First-principles data

r²SCAN+rVV10 predicts that one Cr atom on free-standing single-layer h-BN with one missing B atom, under 2% biaxial tensile strain (in its adsorbed configuration) has a q_Bader(Cr) of 1.47 e, a m_Hirshfeld(Cr) of 2.80 μB, a M_tot of 3 μB and a shortest Cr-N distance of 1.82 Å.
r²SCAN+rVV10 gives one Cr atom on a free-standing 1H-MoS2 sheet with an isolated Mo vacancy (in its adsorbed configuration) a q_Bader(Cr) of 1.21 e, a m_Hirshfeld(Cr) of 0.75 μB, a M_tot of 0 μB and a shortest Cr-S distance of 2.32 Å.